First-principles data

Crystal  Case  Functional  Remark  E − E$_{polar}$ [meV per 8-atom cell]
an NbOI2-type monolayer of NbOF2  in a form with no polar shift, on its own relaxed lattice  PBEsol  not checked against measurements  6.4
single-layer TiOI$_2$ with the NbOI$_2$-type structure  in a form with the cell's two metals shifted opposite ways, on the polar form's lattice  PBEsol  not checked against measurements; rough, as the gap is nearly or fully closed; the gap closes away from the polar form, so it's sensitive to the k-mesh  5.53